formula & symmetry & case & theory & remark & result \\
\hline
Sc$_{3}$Hf$_{3}$N$_{5}$(131) surface & Cm, no. 8 & - & the study of adsorption in HSE06 (starting from r2SCAN's structures) & on one of two sides that nearly tie & adsorption energy of H by HSE06 -0.657 eV \\
Sr$_{4}$Sb$_{2}$O(110) surface & I4mm, no. 107 & - & the study of adsorption in HSE06 (starting from r2SCAN+rVV10's structures) & at this coverage & adsorption energy of H by HSE06 0.46 eV \\
Hf$_{2}$ZrGe$_{2}$(211) surface & P4/mbm, no. 127 & - & the study of adsorption in HSE06 (starting from r2SCAN's structures) & - & adsorption energy of H by HSE06 -1.36 eV; adsorption energy of OH by HSE06 -2.35 eV; adsorption energy of H less that of OH by HSE06 0.99 eV \\
CdInBr$_{3}$(001) surface & Pnma, no. 62 & - & the study of adsorption in HSE06 (starting from r2SCAN+rVV10's structures) & - & adsorption energy of H by HSE06 1.45 eV \\
Nb$_{2}$GaC MAX phase(0001) surface & - & - & the study of adsorption in HSE06 (starting from r2SCAN's structures) & - & adsorption energy of H by HSE06 -1.33 eV \\
NiAgIn$_{4}$(101) surface & P4/mmm, no. 123 & slab: large & the study of adsorption in HSE06 (starting from r2SCAN's structures) & - & adsorption energy of H by HSE06 -0.218 eV; adsorption energy of CO by HSE06 -1.10 eV; adsorption energy of H less that of CO by HSE06 0.88 eV \\
TiVC$_{2}$(10$\bar{1}$4) surface & R$\bar{3}$m, no. 166 & - & the study of adsorption in HSE06 (starting from r2SCAN's structures) & - & adsorption energy of H by HSE06 -0.20 eV; adsorption energy of OH by HSE06 0.208 eV; adsorption energy of H less that of OH by HSE06 -0.41 eV \\
Ag$_{3}$Sn$_{2}$Te$_{4}$(010) surface & C2/c, no. 15 & - & the study of adsorption in HSE06 (starting from r2SCAN+rVV10's structures) & - & adsorption energy of H by HSE06 0.13 eV \\